Calculated properties

clean NiSi(010) surface (indexed in Pnma with b as the shortest axis), Si atom (bonded to 2 F, and to 2 Si of the surface) of intact adsorbed SiF2, 0.89 nm⁻² coverage by RPBE ΔSCF on r2SCAN+rVV10 geometries (remark: its lab check passed, but had no case like this; the thin slab distorts; the surface is metastable, as it has a lower form; at best metastable, as a reacted form is lower) → Si 2p3/2 BE (vs. E_F, one-point calibration to experiment) 100.96 eV, XPS chemical shift of Si 2p3/2 from the substrate component 1.29 eV
non-crystalline Nb2O5, one triplet O2 molecule, at one cell's bottleneck, in a ring of 8 Nb and 8 O atoms, centred 1.94 Å from the nearest atom of the undisturbed glass, closest contact O to O 2.37 Å by r2SCAN on r2SCAN+rVV10 geometries (remark: not checked against measurements; a learned potential made the glass; bonds of the glass change; the search can miss sites where the gas takes an electron or reacts; a lower path may be missing; counted from a lower form of the glass) → energy barrier for diffusion along the easiest path through the glass (highest point minus lowest-energy site) 1.97 eV
P21/c monoclinic phase of Hf0.5Zr0.5O2 with Mg dopants at 3.12% of cation sites and charge-neutralizing O vacancies at 1.56% of sites, film constrained in plane to the (001) net of the polar phase, biaxially strained by +3%, own lowest-energy orientation, alloy modeled by one Zr16Hf15MgO63 SQS by PBEsol (remark: not checked against measurements) → ΔE vs. polar Pca21 film -116.3 meV per formula unit
amorphous SiO2/amorphous InGaZnO4 heterostructure, Si atom (bonded to 4 O at 1.59 to 1.65 Å; 2.5 Å from the defect's centre; 2.6 Å into the amorphous SiO2 from the interface) at interstitial O (charge 0; 1.6 Å into the amorphous SiO2 from the interface) in a stack by HSE06 ΔSCF (remark: atoms' shifts narrowly missed their lab check; one small model of the interface; the frozen core made Si's shifts 12% too large in test molecules) → Si 2p CLS vs. the same atom with the defect absent -0.30 eV
Si(100)(2×1) with 0.5 ML OH and 0.5 ML H paired on each dimer, with OH confined to one side of the row, surface O atom (bonded to H and Si, and to Ga of the adsorbate; 0.1 Å below the adsorbate-free surface's top heavy atom) beside the adsorbed product of the step O-H* + GaMe3 → O-GaMe2* + CH4, 0.85 nm⁻² coverage by HSE06 ΔSCF on r2SCAN+rVV10 geometries (remark: its lab check passed, but had no case like this; the surface is metastable, as it has a lower form; the product may have lower forms) → O 1s core-level binding energy (CLBE, from the surface's pre-adsorption vacuum level, aligned to one measured peak) 537.38 eV
polar orthorhombic (Pca21) Hf0.5Zr0.5O2 with Al on 6.25% of the cation sites and compensating vacancies on 1.56% of the O sites, (001) layer under equibiaxial strain of +1%, one Hf15Zr15Al2O63 special quasi-random cell, domain-wall-free switching with interchange of spacer and polar sublayers by r2SCAN+rVV10 (remark: this method missed its lab check; real films switch at far lower fields) → E_c,int from the path's maximum slope, forward direction 18.9 MV/cm, E_c,int from the path's maximum slope, backward direction 14.7 MV/cm
C on N's site with added H near the interface of Si3N4 on the polar faces of GaN, distance from interface 2 6.0 Å, within GaN, (000-1) N-face in contact with Si3N4 by r²SCAN (remark: one site in one model; not checked against measurements) → binding energy with respect to free atomic hydrogen (positive if favorable) for a Fermi level at the GaN valence band edge 3.59 eV, E_b vs. free H atom (E_F = E_v + E_g/2 in GaN, > 0 if bound) 2.41 eV, energy gain on capture of a neutral H atom from vacuum (Fermi level at the GaN conduction-band minimum, positive if exothermic) 1.23 eV
MgZnO2 (Pmc21), Rh on Zn's site, an ordered alloy by HSE06 → Rh–O nearest-neighbour bond length for charge +2 1.90 Å, Rh dopant offset from the lattice site at q = +2 0.33 Å, Rh–O nearest-neighbour bond length for charge +1 2.03 Å, Rh dopant offset from the lattice site at q = +1 0.30 Å, Rh–O nearest-neighbour bond length for charge 0 2.12 Å, Rh dopant offset from the lattice site at q = 0 0.04 Å
TaBr5 adsorbed on Si-terminated TaSi2(10-12) precovered with 6.5 CH3 per nm², 1.53 nm² cell by rev-vdW-DF2 (remark: the surface itself rearranges) → Bader net charge Q_ads -0.37 e, change in surface work function after adsorption 0.70 eV, ω_max of the adsorbate (harmonic) 269 cm-1
SiH3SiHSiH3 on Co/Si-terminated CoSi(100) with 0.6 iPr-dad nm⁻² preadsorbed, 1.56 nm² cell, iPr-dad: 1,4-diisopropyl-1,4-diazabutadiene by RPBE//rev-vdW-DF2 (remark: the same calculation in rev-vdW-DF2 missed its lab check on clean surfaces) → formation energy relative to SiH4(g) and H2(g) -1.97 eV
substitutional N on the O site in amorphous In-Zn-O (In:Zn = 1:5), O site, d(O–Zn) = 2.08, 2.08 Å and d(O–In) = 2.20, 2.31 Å in the defect-free cell, E_F = E_CBM, chemical potentials from ½N2 and ½O2 by HISS (remark: a learned potential made the glass; not checked against measurements, and a related check on crystals missed; one site in one model; includes a lasting rearrangement of the glass) → formation energy in charge state +1 5.65 eV
a-InGaZnO4 (cooling rate 270 K/ps), O atom (neighbours Ga at 1.87 Å (which has 4 O), Zn at 2.01 Å (4 O), Zn at 2.08 Å (4 O), In at 2.30 Å (6 O)), melt-quench model no. 5, without defects, 1 eV smearing, energy calibration from the experimental ZnO peak position by LAK with a full core hole on r2SCAN geometries (remark: such values missed their lab check; a learned potential made the glass) → oxygen K-edge photoabsorption onset (defined by σ reaching 0.25 Mb) 532.47 eV, center of mass of the O K-edge XAS spectrum between 528 and 548 eV 538.22 eV, O K-edge XAS peak position (only peak) 535.2 eV
hydroxylated α-cristobalite SiO2(101) (single silanols, 4.9 OH/nm²), band of the O-H stretch of weakly hydrogen-bonded OH bonded to Si (one mode per cell) at the reacting site before the step O-SiMe3* + MgCp2 → O-Mg(C5H5)* + Si(C5H5)Me3 (earlier: SiMe3(NMe2) binds at O-H and loses NMe2 as HNMe2), computational cell 1.6 nm² in area by r2SCAN+rVV10 (remark: such values missed their lab check in r2SCAN+rVV10; rough for a hydrogen-bonded group) → Morse-corrected vibrational frequency 3565 cm-1
one Ca atom on free-standing pristine monolayer GaS, where it lands, in a periodic sheet of 64 atoms by r2SCAN+rVV10 → highest occupied eigenvalue aligned to the electrostatic vacuum potential on the atom's side -4.13 eV, energy of the lowest unoccupied state referenced to the atom-side vacuum level -2.50 eV
polar orthorhombic (Pca21) HfO2 with Sc on 12.5% of the cation sites and compensating vacancies on 3.12% of the O sites, +2% biaxially strained (001) film, disorder represented by a single Hf28Sc4O62 SQS, concerted polarization flip via Pbcm as the oxygens pass between cations from one side of their plane to the other by r2SCAN+rVV10 (remark: not checked against measurements; includes an atom's hop to another site) → ferroelectric switching barrier 164.0 meV per formula unit, energy difference between the reversed and initial states at fixed dopant positions 12.9 meV per formula unit, switched charge density along c divided by two (P_s) 69.4 μC/cm²
otherwise hydrogen-covered Si0.75Ge0.25(001)-(2×1) surface, reaction Ge2H6(g) → GeH3* + GeH3* (dissociative adsorption) at the two atoms of one dimer (bare Si and bare Si), slab model with a 2.41 nm² lateral cell by r2SCAN+rVV10 (remark: a structure isn't fully relaxed; one random arrangement of the alloy) → ZPE(TS) − ZPE(adsorbed state) -0.06 eV, difference in zero-point energy between the transition state and the separated reactants -0.05 eV